Sr2Zn2In2Cd3Ga in C2 was studied in rev-vdW-DF2, where its DOS within ~0.2 eV of EF equals 0.448 states/eV per atom.

Nb₅In₃ in Cmmm, orthorhombic was studied in LDA, where its DOS within ~0.2 eV of EF equals 0.657 states/eV per atom.

Within MVS, Ti₂C in P4₂/mnm, tetragonal is found to have a DOS within ~0.2 eV of EF of 0.578 states/eV per atom.

Within HSE06, Mg₃Y₂Sc in P4/mmm, tetragonal is found to have a DOS within ~0.2 eV of EF of 0.901 states/eV per atom, a polycrystalline shear modulus in the Voigt-Reuss-Hill approximation of 29.47 GPa, a Young's modulus (Voigt–Reuss–Hill average) of 72.96 GPa, an elastic stiffness constant C11 of 64.04 GPa, an elastic stiffness constant C12 of 36.01 GPa and an elastic stiffness constant C13 of 38.53 GPa.

In₂AsN in P4/mmm, tetragonal was studied in r2SCAN, where its DOS within ~0.2 eV of EF equals 0.432 states/eV per atom and its average electron speed at the Fermi level equals 5.057 10⁵ m/s.

Within optPBE-vdW, TiP-type ZrAs (at p = 5 GPa) is found to have a DOS within ~0.2 eV of EF of 0.321 states/eV per atom.

LiNbO3-type NiPbO₃ was studied in r2SCAN (remark: doubtful: the cells may be in different spin or electronic states, so their differences needn't come from the stated change), where its DOS within ~0.2 eV of EF equals 0.452 states/eV per atom.

Within HSEsol+SOC, LaIrSb in P6₃/mmc, hexagonal (in the unit cell of LaNiSb) is found to have a DOS within ~0.2 eV of EF of 0.798 states/eV per atom.

VNbMo₆ in Amm2, orthorhombic was studied in r2SCAN, where its DOS within ~0.2 eV of EF equals 0.501 states/eV per atom.

Within r2SCAN, AlBNP in Pmm2 is found to have a DOS within ~0.2 eV of EF of 0.152 states/eV per atom, an average electron speed at the Fermi level of 8.865 10⁵ m/s, a ħω_p (directional average) of 5.643 eV and an orientationally averaged ρλ figure of merit of 15.26 10⁻¹⁶ Ω m².

Within BEEF-vdW, W3TiCN3 in P4mm (on the lattice of Hf3TiCN3) is found to have a DOS within ~0.2 eV of EF of 0.536 states/eV per atom.

Within HISS, NbPt₂ in Immm, orthorhombic (under uniaxial strain of +2% in the [010] direction) is found to have a DOS within ~0.2 eV of EF of 0.386 states/eV per atom, an average electron speed at the Fermi level of 8.455 10⁵ m/s, an E_strained − E_unstrained of 4.525 meV/atom and an axial stress under uniaxial loading (tensile positive) of 4.921 GPa.

RuAl in P4mm, tetragonal (in the unit cell of AgAl) was studied in HSEsol+SOC (remark: doubtful: a control may not isolate what it is meant to, or may not be quite as described), where its DOS within ~0.2 eV of EF equals 0.501 states/eV per atom.

Within LDA (VWN), PrAuPb in P63mc is found to have a DOS within ~0.2 eV of EF of 4.333 states/eV per atom, a spin polarization near EF of 96.04 % and a largest local spin magnetic moment μ_spin of 2.106 Bohr magnetons.

WSi in P2₁3, cubic was studied in HSE12s, where its DOS within ~0.2 eV of EF equals 0.429 states/eV per atom.

TiAuNiAl in F-43m was studied in PBEsol, where its DOS within ~0.2 eV of EF equals 0.648 states/eV per atom, its average electron speed at the Fermi level equals 3.716 10⁵ m/s, its polycrystalline shear modulus in the Voigt-Reuss-Hill approximation equals 25.69 GPa, its Young's modulus (Voigt–Reuss–Hill average) equals 73.32 GPa, its elastic stiffness constant C11 equals 174.5 GPa and its elastic stiffness constant C12 equals 164.2 GPa.

Pd4S in P-421c was studied in TASK, where its DOS within ~0.2 eV of EF equals 0.478 states/eV per atom.

La₆Cu₃Ni in Amm2, orthorhombic (under uniaxial strain of -0.5% in the [010] direction) was studied in AM05, where its DOS within ~0.2 eV of EF equals 1.093 states/eV per atom.

Within AM05, AlSnS₂ in R-3m, rhombohedral is found to have a DOS within ~0.2 eV of EF of 0.176 states/eV per atom and an average electron speed at the Fermi level of 8.683 10⁵ m/s.

TiVMoCu in F-43m, cubic was studied in optB88-vdW, where its DOS within ~0.2 eV of EF equals 1.240 states/eV per atom and its average electron speed at the Fermi level equals 2.562 10⁵ m/s.

Within HSE06, RhPdZnAl in P4mm, tetragonal (under uniaxial strain of -1.5% in the [110] direction) is found to have a DOS within ~0.2 eV of EF of 0.245 states/eV per atom, an average electron speed at the Fermi level of 7.299 10⁵ m/s, an E_strained − E_unstrained of 2.062 meV/atom and an axial stress under uniaxial loading (tensile positive) of -3.047 GPa.

WCu₃ in Pm-3m, cubic (in the unit cell of WRu₃) was studied in SCAN, where its DOS within ~0.2 eV of EF equals 1.031 states/eV per atom, its average electron speed at the Fermi level equals 2.442 10⁵ m/s, its spin polarization near EF equals -58.23 % and its largest local spin magnetic moment μ_spin equals 1.042 Bohr magnetons.

Y₂HfC₃ in I4/mmm, tetragonal was studied in HISS, where its DOS within ~0.2 eV of EF equals 0.510 states/eV per atom.

Within r2SCAN+rVV10, FePt2Hg in P4/mmm (on the lattice of FePt2Zn) is found to have a DOS within ~0.2 eV of EF of 0.528 states/eV per atom, an average electron speed at the Fermi level of 5.199 10⁵ m/s, a spin polarization near EF of -63.21 % and a largest local spin magnetic moment μ_spin of 3.260 Bohr magnetons.

AuSnSb in P3m1, trigonal (at p = 6 GPa) was studied in PBEsol, where its DOS within ~0.2 eV of EF equals 0.405 states/eV per atom and its average electron speed at the Fermi level equals 11.80 10⁵ m/s.

Within HSEsol, TiNb₂Ru₃ in P4/mmm, tetragonal is found to have a DOS within ~0.2 eV of EF of 0.713 states/eV per atom.

Within PBEsol, SrAg₅ in F-43m, cubic is found to have a DOS within ~0.2 eV of EF of 0.501 states/eV per atom.

Within LDA, TiTa₃ in Cmcm, orthorhombic is found to have a DOS within ~0.2 eV of EF of 1.653 states/eV per atom.

Ta2W3N5 in P-6m2 was studied in PBEsol, where its DOS within ~0.2 eV of EF equals 0.382 states/eV per atom, its polycrystalline shear modulus in the Voigt-Reuss-Hill approximation equals 203.6 GPa, its Young's modulus (Voigt–Reuss–Hill average) equals 519.5 GPa, its elastic stiffness constant C11 equals 675.7 GPa, its elastic stiffness constant C12 equals 185.9 GPa and its elastic stiffness constant C13 equals 254.3 GPa.

InAl3N2P2 in P3m1 was studied in HSE06, where its DOS within ~0.2 eV of EF equals 0.062 states/eV per atom, its polycrystalline shear modulus in the Voigt-Reuss-Hill approximation equals 53.84 GPa, its Young's modulus (Voigt–Reuss–Hill average) equals 139.2 GPa, its elastic stiffness constant C11 equals 172.3 GPa, its elastic stiffness constant C12 equals 73.43 GPa and its elastic stiffness constant C13 equals 67.04 GPa.

LaPd2Al3 in P6/mmm was studied in r2SCAN, where its DOS within ~0.2 eV of EF equals 0.430 states/eV per atom, its ħω_p (directional average) equals 5.533 eV, its basal-plane Drude plasma energy ħω_p equals 5.737 eV, its Drude plasma energy ħω_p along the c axis equals 5.100 eV, its orientationally averaged ρλ figure of merit equals 12.00 10⁻¹⁶ Ω m² and its basal-plane resistivity scaling figure of merit (ρ0λ) equals 10.75 10⁻¹⁶ Ω m².

Within WC, LaCoIrGe2 in I-4m2 is found to have a DOS within ~0.2 eV of EF of 0.535 states/eV per atom.